First-principles data

H at the Σ11 (113)[1-10] symmetric tilt grain boundary in fcc Al (1.08 solute atoms per nm²) was studied in PBEsol (remark: the same calculation in r2SCAN missed its lab check), where its segregation energy from its most stable site in bulk Al (negative if bound) (most stable site) equals -0.14 eV.
Within r2SCAN+rVV10, Ca-doped zinc-blende ZnO (50% of cations replaced) (unstressed, disorder represented by a single Zn24Ca24O48 quasirandom cell) (remark: not checked against measurements) is found to have an energy relative to the wurtzite phase of 83.7 meV per formula unit.
Cl_Si at the (103)[010] symmetric tilt grain boundary in C11b WSi2 (solute concentration at the boundary of 1 atom/1.00 nm²) was studied in PBEsol (remark: not checked against measurements), where its Rice-Wang change in the work of separation per solute atom (negative if embrittling) (solute left where the cleavage finds it) equals -3.41 eV.
Within r2SCAN+rVV10, CF3/α-cristobalite SiO2(101), single-silanol density 4.9 nm⁻² (molecular adsorbate, areal density 0.61 nm⁻²) (remark: at best metastable, as a reacted form is lower in r2SCAN+rVV10) is found to have a net Bader charge on the adsorbate of -0.01 e, a vacuum level shift on adsorption of -0.01 eV and a magnitude of the adsorbate's Hirshfeld spin moment of 0.96 μB.
Al at the N position in NbN (niobium(III) nitride) (P-6m2, hexagonal) was studied in RPBE on r2SCAN geometries (remark: not checked against measurements), where its solution energy (against bulk Al and N2) equals 7.89 eV.
Within r2SCAN with semicore states, an O atom (bonded to 3 Ga at 1.89 to 1.92 Å) in amorphous InGaZnO4 (cooled at 3 K/ps) (defect-free, quenched sample 1) (remark: such values missed their lab check; a learned potential made the glass) is found to have a quadrupole coupling C_Q of ¹⁷O of 5.36 MHz.
F atom adsorbed on bare TaC(100) (coverage of 0.78 nm⁻²) was studied in vdW-DF2, where its shortest bond from adsorbate F to surface Ta equals 1.95 Å.
Within PBEsol, substitution of Si by Sb at the coincidence interface formed by the Si-terminated (111) surface of CoSi2 and the N-terminated (0001) surface of WC-type TaN (area per solute 0.86 nm², supercell with 7:12 surface cells, rotation angle 10.9°, in-plane strains in TaN of -2.2% and -2.2%) (remark: the same calculation in r2SCAN missed its lab check; an idealized interface, with no sites tried inside the TaN; a lower structure may exist; the clean interface may be only metastable; the conductor would break within itself first; the fracture surfaces are metastable) is found to have a Rice-Wang change in the work of separation per solute atom (negative if embrittling) (solute on the TaN fracture surface) of -0.27 eV.
the gas-phase reaction Ru(tmm)(CO)2 + Si(NH2)(OSiH3)3 → RuH(NHSi(OSiH3)3)(tmm)(CO)2 (second reactant: a molecular model of an amino group on oxide; surface modeled: silicon oxynitride; tmm: trimethylenemethane) was studied in PW6B95-D3(BJ)//ωB97X-D3(BJ) (remark: not checked against measurements; the pair has a much lower bound form, so the molecule may stay on the site instead; a species has a lower, rearranged form; a species is a high-lying triplet, not what would really form), where its reaction enthalpy at 298 K equals 149.1 kJ/mol.
the intermediate in the aqueous cleavage of the Si-O bond of SiH2(OH)-OSiH3 (a cluster model of hydrogen silsesquioxane) by OH⁻ (3 further explicit waters, etchant at 1 mol/L, associative path; at this point: adduct) was studied in ωB97M-V/SMD//B3LYP-D4, where its Si-O Wiberg bond order (bond to the leaving group) equals 0.47, its intrinsic atomic orbital charge on the central Si equals 1.34 e and its intrinsic atomic orbital charge on the leaving O equals -1.03 e.
gaseous SFBr (name: bromofluorosulfur) was studied in r2SCAN-D4//ωB97X-D3(BJ) (remark: not checked against measurements), where its vertical ionization energy equals 9.34 eV, its vertical electron affinity equals 0.41 eV, its adiabatic electron affinity equals 2.12 eV and its anion vertical detachment energy equals 3.27 eV.
Within binary-encounter-Bethe (BEB) theory on Hartree-Fock orbitals with an ωB97M-V threshold, gaseous ScMe (name: methylscandium) (remark: not checked against measurements; its ionization threshold is unsure; Hartree-Fock's electronic state may differ from DFT's; spin-contaminated) is found to have a total electron-impact ionization cross section at 50 eV of 8.28 Å², a total electron-impact ionization cross section at 70 eV of 8.19 Å², a total electron-impact ionization cross section at 100 eV of 7.63 Å², a total electron-impact ionization cross section at 200 eV of 5.77 Å², a total electron-impact ionization cross section at 500 eV of 3.29 Å² and a total electron-impact ionization cross section at 1000 eV of 1.98 Å².